DFT results

Task: estimate the DFT (PBE) result for LaCu2Sn2 (P4/nmm) (+4.5% uniaxial strain along [001]).
Answer: energy difference ΔE with respect to the unstrained lattice 9.540 meV/atom and σ (uniaxial, tension positive) 3.166 GPa

Q: What does PBE+D3 give for Li2O (Fm-3m) (+3.6% biaxial strain in the (110) plane, other dimensions held)?
A: The energy difference ΔE with respect to the unstrained lattice is 12.58 meV/atom and the mean in-plane stress (negative in compression) is 6.252 GPa.

Task: estimate the PET-OMat-S (machine-learned potential) result for intermetallic MnFe4Pd2Ni3 (P4mm, tetragonal) (+1.5% strain applied along the [100] axis).
Answer: energy difference ΔE with respect to the unstrained lattice 2.122 meV/atom and σ (uniaxial, tension positive) 2.382 GPa

Task: estimate the DFT (LDA) result for cadmium zinc telluride (CdZnTe2) (P3m1, trigonal) (biaxially strained by -3% in the (0001) plane).
Answer: energy difference ΔE with respect to the unstrained lattice 16.21 meV/atom and mean in-plane stress (negative in compression) -2.950 GPa

Q: What does PET-OMAD-S (machine-learned potential) give for TaW6Mo (P2/m) (+2% biaxial strain in the (001) plane, other dimensions held)?
A: The energy difference ΔE with respect to the unstrained lattice is 23.37 meV/atom and the mean in-plane stress (negative in compression) is 11.34 GPa.

Q: What does MACE-MPA-0+D3(BJ) (machine-learned potential) give for indium scandium zinc oxide (InScZnO4) (R3m, rhombohedral) (-3% strain applied along the [1-100] axis)?
A: The energy difference ΔE with respect to the unstrained lattice is 4.601 meV/atom and the σ (uniaxial, tension positive) is -3.689 GPa.

Q: What does PET-OMat-S (machine-learned potential) give for lead tin sulfide (Pb3SnS4) (P4/mmm, tetragonal) (+2.4% biaxial strain parallel to (110), zero out-of-plane strain)?
A: The energy difference ΔE with respect to the unstrained lattice is 11.83 meV/atom and the mean in-plane stress (negative in compression) is 2.785 GPa.

Q: What does PBEsol+D3(BJ)+U give for CdZnSSe (P3m1, trigonal) (biaxially strained by -2.25% in the (0001) plane)?
A: The energy difference ΔE with respect to the unstrained lattice is 8.247 meV/atom and the mean in-plane stress (negative in compression) is -2.509 GPa.

Q: What does Stillinger-Weber (force field) give for CdZnS2 (P3m1) (+3% biaxial strain in the (10-10) plane, other dimensions held)?
A: The energy difference ΔE with respect to the unstrained lattice is 20.13 meV/atom and the mean in-plane stress (negative in compression) is 4.448 GPa.

Q: What does DFT (PBEsol) give for a nanosheet of indium gallium selenide (InGaSe2) (+0.8% uniaxial strain along the shortest lattice vector)?
A: The energy difference ΔE with respect to the unstrained lattice is 0.330 meV/atom and the uniaxial stress as force per unit width (positive for tension) is 0.465 N/m.

Task: estimate the GFN1-xTB (tight binding) result for In5P4As (I-4m2, tetragonal) (biaxially strained by +1.5% in the (001) plane).
Answer: energy difference ΔE with respect to the unstrained lattice 2.496 meV/atom and mean in-plane stress (negative in compression) 1.036 GPa

Q: What does rigid-ion Morse (force field) give for barium calcium titanium oxide (BaCaTi2O6) (Imm2, orthorhombic) (biaxially strained by +2% in the (100) plane) (remark: doubtful)?
A: The energy difference ΔE with respect to the unstrained lattice is 10.27 meV/atom and the mean in-plane stress (negative in compression) is 6.561 GPa.

Q: What does DFT (r2SCAN) give for hafnium zirconium vanadium oxide (Hf2ZrVO8) (Cmmm, orthorhombic) (-3.6% biaxial strain parallel to (001), zero out-of-plane strain) (remark: doubtful)?
A: The energy difference ΔE with respect to the unstrained lattice is 53.86 meV/atom.

Q: What does GFN1-xTB (tight binding) give for In3P2As (Imm2, orthorhombic) (+4.5% strain applied along the [100] axis)?
A: The energy difference ΔE with respect to the unstrained lattice is 9.920 meV/atom and the σ (uniaxial, tension positive) is 2.637 GPa.

Q: What does r2SCAN+D3(BJ) give for double perovskite Ca2TiSiO6 (biaxially strained by +4.5% in the (001) plane)?
A: The energy difference ΔE with respect to the unstrained lattice is 48.61 meV/atom and the mean in-plane stress (negative in compression) is 15.82 GPa.

Q: What does DFT (PBEsol) give for C40 MoSi2 (uniaxial [1-100] strain of +2.4%, laterally clamped)?
A: The energy difference ΔE with respect to the unstrained lattice is 9.375 meV/atom and the σ (uniaxial, tension positive) is 9.296 GPa.